We ran r2SCAN+rVV10 on (0001)-oriented wurtzite Al0.67Sc0.33N between short-circuited titanium-terminated TiN(111) electrodes (8 cation planes thick, ordered alloy with zigzag chains of the rarer cation, rock-salt TiN strained to fit the film, single domain, with 1/3 F added for each outermost cation at its top interface, polarized toward the top interface, planes counted from the interface that the polarization points away from) (remark: not checked against measurements; the electrode is strained by up to 5.6%) and found that its local density of states at the Fermi energy in cation plane 7 is 0.0024 per eV per cation and its local density of states at the Fermi energy in cation plane 8 is 0.022 per eV per cation. When an intermediate of the gas-phase ligand exchange CoCl2 + SiH2Cl2 → CoHCl + SiHCl3 (quartet, with both the old and the new bonds, off the path) is calculated with ωB97X-D3(BJ), the ΔS with respect to the free reactants at 298 K and 1 bar is -142.1 J/(mol K), the cobalt–silicon interatomic distance for the additional bond joining the reactants is 2.53 Å, the order of the additional cobalt-silicon bond between the two reacting species from Mayer analysis is 0.29, the cobalt–chlorine interatomic distance for the additional bond joining the reactants is 2.40 Å, the order of the additional cobalt-chlorine bond between the two reacting species from Mayer analysis is 0.47 and the Σq_Hirshfeld (atoms of reactant 1) is 0.01 e. When a cobalt-on-aluminum substitution in rhombohedral lanthanum aluminium oxide (R-3c) is calculated with HSE (remark: this method missed its lab check on levels), the emission linewidth at 300 K for electron capture by the +1 charge state is 0.63 eV. When the aqueous cleavage of the Si-Si bond of SiH(OSiH3)(SiH3)-SiH3 (a cluster model of silicon's native oxide) by HF2⁻ with NH4⁺ (3 further explicit waters, etchant at 1 mol/L, its parts already together, associative path) is calculated with ωB97M-V/SMD//B3LYP-D4 (remark: this method missed its lab check), the free energy of the pre-reaction complex with respect to the isolated reactants at 25 °C is 34.2 kJ/mol, the Gibbs free energy of the first transition state (Si-F bond formation and 2 H transfers) relative to the separated reactants at 25 °C is 47.5 kJ/mol, the relative free energy ΔG of the adduct IM1 at 25 °C (separated reactants taken as zero) is 38.0 kJ/mol, the ΔG‡ of TS2 (Si–Si scission, 25 °C) measured from the separated reactants is 79.9 kJ/mol, the ΔG(IM2) relative to isolated reactants (bond cleaved, new group on central atom, T = 25 °C) is 67.1 kJ/mol and the free energy of TS3 with respect to the isolated reactants at 25 °C for Si–F bond formation with 3 hydrogen transfers is 76.3 kJ/mol. We ran r²SCAN on a Ga atom (bonded to 4 O; 3.47 Å from the defect) at an O vacancy with one H 2.2 Å away (charge -1; as H on metal; the missing O was bonded to 4 In; the metals nearest to the vacant site are In at 1.8 Å, In at 2.0 Å, In at 2.4 Å, In at 2.6 Å and In at 3.7 Å) in amorphous In-Ga-Zn oxide (In:Ga:Zn = 3:1:1) (remark: such values missed their lab check; a learned potential made the glass; it may ionize in a larger cell; metals trap two of the electrons, and in HSE06 such forms are almost never as stable as charge +1) and found that its nuclear quadrupole coupling constant C_Q of ⁷¹Ga is 12.3 MHz and its electric field gradient asymmetry parameter is 0.82. We ran r2SCAN+rVV10 on a shorted capacitor of polar (Pca21) Hf0.5Zr0.5O2 (001) between NbN(110) electrodes (8 cation planes thick, ordered alloy, rock-salt NbN strained to fit the film, abrupt single-domain model, polarization counted from cubic fluorite) (remark: not checked against measurements) and found that its normal component of the electric field within the film (negative if directed against the polarisation) is -8.7 MV/cm. We ran a collision-limit estimate on PBE0-D3(BJ) on the gas-phase reaction In(CF3)Cl2 → InCl2 + CF3 (remark: not checked against measurements) and found that its log10 k_∞ (s⁻¹), upper bound, 200 °C is -4.6, its log10 k_∞ (s⁻¹), upper bound, 300 °C is -0.5 and its log10 k_∞ (s⁻¹), upper bound, 400 °C is 2.3. When the band of the C-H stretch of CH2 bonded to C and N (the lower in wavenumber of 2 such; one mode per cell) at the reacting site after the step Hf(NEtMe)4 → Hf(NEtMe)3* + NEtMe* on p(2×2) buckled-dimer reconstruction of clean Ge(100) (1.3 nm² surface cell) is calculated with GGA-PBEsol (remark: not checked against measurements; another conformer than in r2SCAN+rVV10; the product may have lower forms), the surface-normal component of the infrared intensity per cell is 1.4 km/mol. We ran GGA-PBEsol on migration of the Fe_In–V_In pair in indium monophosphide (path: the lowest for long-range travel, charge -3) (remark: a rival form or path lies close; the same calculation in r2SCAN missed its lab check) and found that its lowest eigenvalue of the saddle-point elastic dipole tensor relative to the orientation-averaged ground state (positive for lattice expansion) is -1.2 eV, its middle eigenvalue of ΔP = P_saddle − ⟨P_ground state⟩, with ⟨ ⟩ the average over orientations (positive for lattice expansion) is 0.0 eV and its maximum eigenvalue of the elastic dipole difference P_saddle − ⟨P_gs⟩, with ⟨ ⟩ the average over orientations (positive = expansive) is 4.3 eV. When aluminium antimonide (F-43m) (pure shear stress on the (111) plane in the [1-10] direction) is calculated with r²SCAN, the elastic strain energy per atom at a shear strain of 1.4% is 0.5 meV per atom, the elastic strain energy per atom at a shear strain of 3.5% is 3.0 meV per atom, the elastic strain energy per atom at a shear strain of 7% is 12.0 meV per atom, the elastic strain energy per atom at a shear strain of 10.5% is 26.6 meV per atom, the elastic strain energy per atom at a shear strain of 14% is 46.6 meV per atom and the elastic strain energy per atom at a shear strain of 17.5% is 71.4 meV per atom. When randomly placed Ru atoms on W sites in W (Im-3m) (6.0 per 100 lattice sites) is calculated with GGA-PBEsol, the N(E_F) is 0.64 states/(eV atom). When an oxygen interstitial defect in indium mononitride (q = +1, 1 unpaired spin, defect density 1e20 cm⁻³, without phonon-carrier scattering) is calculated with PBEsol (partly with r2SCAN force constants) + T-matrix and Boltzmann transport (remark: the same calculation in r2SCAN missed its lab check on dopants that give free carriers; the defect's scattering is probably a little low; leaves out scattering by the defect's spin or reorientation; from a small supercell, whose images affect the defect strongly; the host's gap nearly or wholly closes in this functional; rough, as an atom is too loosely held to be harmonic), the mean phonon-defect scattering rate τ⁻¹ at a frequency of 0.5 THz is 0.030 ns⁻¹, the mean phonon-defect scattering rate τ⁻¹ at a frequency of 1 THz is 0.79 ns⁻¹, the mean phonon-defect scattering rate τ⁻¹ at a frequency of 1.5 THz is 12 ns⁻¹, the mean phonon-defect scattering rate τ⁻¹ at a frequency of 2 THz is 91 ns⁻¹, the mean phonon-defect scattering rate τ⁻¹ at a frequency of 3 THz is 56 ns⁻¹ and the mean phonon-defect scattering rate τ⁻¹ at a frequency of 4 THz is 38 ns⁻¹. We ran HSE06 on r2SCAN geometries on a Ga atom (bonded to 5 O; 3.94 Å from the defect) at an O vacancy holding one H (charge +1; as H on metal; the missing O was bonded to 2 In and 1 Ga; nearest metals Ga at 1.7 Å, In at 2.4 Å, In at 2.6 Å, In at 3.3 Å and In at 3.6 Å) in amorphous In-Ga-Zn oxide (In:Ga:Zn = 4:1:1) (remark: such values missed their lab check; a learned potential made the glass) and found that its nuclear quadrupole coupling constant C_Q of ⁷¹Ga is -11.4 MHz. We ran r2SCAN+rVV10 with HSE06 band edges on a carbon-on-bismuth substitution in BiSbTe3 (P2/m) (atomically ordered alloy) (remark: an unsure finite-size correction; a charge may not be stable; this method missed its lab check on levels) and found that its zero-phonon line energy E_ZPL for capture of a hole by the defect with charge -1 is 0.43 eV. When the reactant complex of the gas-phase protonolysis Co(acac)2 + (CH3)3CNH2 → Co((CH3)3CNH)(acac) + Hacac (quartet; Hacac: acetylacetone (enol), acac: acetylacetonate) is calculated with ωB97X-D3(BJ), the cobalt–oxygen distance for the bond that the reaction cleaves is 1.98 Å, the Mayer bond order (MBO) of the Co–O bond cleaved during the reaction is 0.78, the hydrogen–nitrogen distance for the bond that the reaction cleaves is 1.02 Å, the Mayer bond order (MBO) of the H–N bond cleaved during the reaction is 0.96, the cobalt–nitrogen distance for the bond that the reaction forms is 2.12 Å and the Co-N Mayer bond order (bond formed by the reaction) is 0.39. We ran r2SCAN+rVV10 on a shorted MIM capacitor with a wurtzite Al0.67Sc0.33N(0001) dielectric and Pt(111) electrodes (8 cation planes thick, ordered alloy with zigzag chains of the rarer cation, fcc Pt strained to fit the film, single domain, with 1/3 O added for each outermost cation at its top interface, polarized toward the top interface, at the interface that the polarization points away from) (remark: not checked against measurements; an interface reacted) and found that its distance along the interface normal from the film's last cations to the 1st electrode layer is 2.56 Å, its buckling of the first electrode layer is 0.42 Å, its areal Bader charge density of the nearer half of the electrode is 0.44 e/nm², its mean Bader charge on the outermost nitrogen atoms of the film is -1.84 e and its maximum vertical offset Δz of the film's N from its outermost cations (positive toward the electrode) is 0.48 Å. When the reaction TaCl* → Ta* + Cl* on Al-terminated Al3Ta(110) precovered with 2.9 I per nm² (1.4 nm² cell) is calculated with optB88-vdW//rev-vdW-DF2 (remark: the same calculation in rev-vdW-DF2 missed its lab check on clean surfaces' barriers; an adsorbed state may be short-lived), the reaction barrier measured from the adsorbed reactant is 0.40 eV and the reverse activation energy relative to the separately adsorbed products is 0.29 eV. When the gas-phase protolysis Rh(CH2CHCHCH2)Cp + CH3SH → Rh(CH2CHCHCH2)(CH3S) + CpH is calculated with transition-state theory with Eckart tunneling on PW6B95-D3(BJ)//ωB97X-D3(BJ) (remark: the same calculation in ωB97M-V missed its lab check on rates; part of the path wasn't followed, so the barrier may be higher), the log10 k_HPL at 100 °C (k in cm³/molecule/s) is -28.3, the log10 k_HPL at 200 °C (k in cm³/molecule/s) is -25.4, the log10 k_HPL at 300 °C (k in cm³/molecule/s) is -23.5 and the log10 k_HPL at 400 °C (k in cm³/molecule/s) is -22.1. When an O atom (of a hydroxyl; neighbours Zn at 2.06 Å (which has 4 O), In at 2.23 Å (5 O), In at 2.42 Å (6 O); H at 0.978 Å; 0.98 Å from the defect) at interstitial H (charge +1; as a hydroxyl; nearest metals Zn at 2.5 Å, In at 2.7 Å, In at 2.8 Å, In at 3.2 Å and In at 3.2 Å) in amorphous 2:1:1 indium-gallium-zinc oxide is calculated with r2SCAN with half a core hole (remark: such values missed their lab check; a learned potential made the glass), the O K-edge XAS onset shift vs. the same atom in the defect-free structure is 2.06 eV and the O K-edge XAS centroid shift vs. the same atom in the defect-free structure is 1.41 eV. We ran PBEsol ΔSCF on r2SCAN+rVV10 geometries on a surface Mg atom (bonded to 5 O; 2.2 Å below the adsorbate-free surface's top heavy atom) beside reacted NF3 (split into FN (on Mg and O) and 2 × F (on Mg)) on bare (100) face of MgO (surface coverage 0.71 nm⁻²) (remark: its lab check passed, but had no case like this; other products may be lower) and found that its XPS chemical shift of Mg 2p3/2 from the substrate component is 0.48 eV. When gaseous LaHEt2 (name: diethylhydridolanthanum) is calculated with binary-encounter-Bethe (BEB) theory on G0W0 levels//ωB97X-D3(BJ) (remark: not checked against measurements), the total cross section for ionization by electron impact at 50 eV is 19.8 Å², the total cross section for ionization by electron impact at 70 eV is 20.2 Å², the total cross section for ionization by electron impact at 100 eV is 19.1 Å², the total cross section for ionization by electron impact at 200 eV is 14.6 Å², the total cross section for ionization by electron impact at 500 eV is 8.29 Å² and the total cross section for ionization by electron impact at 1000 eV is 4.96 Å². When (V_O + H) near the interface of polar-oriented GaN with overlying SiO2 (GaN(0001)/a-SiO2, Ga face, interface 1, distance 2.5 Å into a-SiO2) is calculated with HSE (remark: one site in one model; the passivant doesn't stay bonded at the defect; the defect moves or rebonds away from this site; this method missed its lab check), the ε(+3/+1) − E_VBM, GaN is 1.52 eV. We ran RPBE//rev-vdW-DF2 on Me-amd* + O* → CH3NC(CH3)NCH2* + OH* over the Cu(111) slab (Me-amd: N,N'-dimethylacetamidinate) (remark: not checked against measurements) and found that its reaction energy with each species adsorbed separately is 0.27 eV. We ran B3LYP-D4/C-PCM on the second transition state in the aqueous cleavage of the Sn-O bond of Sn(OH)3-OGa(OH)2(H2O) (a cluster model of an oxide of In, Ga, Zn or Sn, such as IGZO or ITO) by oxalic acid (3 further explicit waters, etchant at 1 mol/L, a path on which the metal first binds the new group; at this point: Sn-O forms) and found that its d(Sn–O) of the forming bond is 2.744 Å and its forming bond–leaving group bond angle is 72 degrees. When cleavage along the (211) plane of cobalt monoaluminide (Pm-3m) (for a stepped cleave in a cell measuring 4.88 by 7.98 Å) is calculated with RPBE on rescaled r2SCAN geometries (remark: not checked against measurements), the ideal work of separation to form two relaxed surfaces in the most favorable configuration found with r2SCAN is 4.61 J/m2. When tetragonal (P42/nmc) Hf0.25Zr0.75O2:Mg with Mg at a cation-site fraction of 3.12% and compensating V_O at an O-site fraction of 1.56% (fully relaxed, single Zr24Hf7MgO63 SQS) is calculated with HSE06 on r2SCAN+rVV10 geometries (remark: not checked against measurements), the calculated band gap (counting any defect levels) is 5.70 eV. We ran DD-r2SCAN on the molybdenum-gallium pair (Mo_In–Ga_In) in bixbyite diindium trioxide (ground-state structure at each charge state q) (remark: the supercell may bias an open shell's anisotropy; not checked against measurements) and found that its minimum dE_f/dε over defect orientations for biaxial tensile strain in the (001) plane, q = +2, E_F at the VBM is 100 meV/%, its (dE_f/dε_∥)_max over orientations, (001) biaxial strain, tension positive, q = +2, E_F = E_VBM is 141 meV/%, its strain derivative of the defect formation energy for uniaxial stress along [110] (tensile strain positive), charge state +2, E_F at the VBM, minimum over defect orientations is 16 meV/% and its max. dE_f/dε over orientations (uniaxial stress ∥ [110], tensile ε > 0, q = +2, E_F = E_VBM) is 60 meV/%. When the amorphous phase of Ru54W36C10 (generated by melt quenching) is calculated with r2SCAN on PBEsol geometries (remark: a learned potential made the glass), the approximate fractional Ru character of the projected DOS at ε_F is 67 %, the approximate fractional W character of the projected DOS at ε_F is 31 % and the approximate fractional C character of the projected DOS at ε_F is 1 %. When the boron-arsenic pair (B_Ga–As_N) in gallium mononitride (total magnetic moment 0 μB for q = +2 and 1 μB for q = +1) is calculated with r²SCAN (remark: one charge would lose its carrier to a band; such energies were too low in their lab check), the E_em^vert (e⁻ capture, initial q = +2) is 0.71 eV and the E_abs for hole photoemission to the valence band from q = +2 (vertical) is 1.65 eV. We ran r²SCAN on interstitially incorporated O close to where the SiO2 film meets the 4H-SiC(1-100) substrate (0.0 Å into the 4H-SiC from interface 2, bonded to 1 C + 1 Si at charge +1, bonded to 2 Si at charge -2, Fermi level at the VBM of 4H-SiC, against O2 molecules) (remark: one site in one model; the defect moves or rebonds away from this site; not checked against measurements) and found that its E^f (q = -2) is 3.67 eV. We ran r²SCAN on the fluorine-magnesium pair (F_i–Mg_Si) in 4H-carborundum (4H polytype, charge +1, C1 but nearly Cs symmetry, local vibrational mode: the 3rd highest of 5, mostly of atoms other than the defect's F and Mg, in a phonon gap) (remark: its lab check passed, but had no case like this; the ground state's spin is unsure) and found that its ν_harm is 679 cm^-1 and its vibrational frequency in the harmonic approximation with magnesium-26 rather than magnesium-24 in the defect center is 678 cm^-1. When gaseous Co(C10H16)(C5Me5) (C10H16 has SMILES CC1=C(C)C(C)C(C)=C1C) (from the crystal with space group Pbca, 8 formula units per primitive cell, hypothetical packing copied from the Rh analogue) is calculated with rev-vdW-DF2, the molecular dipole moment is 0.68 D and the mean Co–C bond distance is 2.034 Å.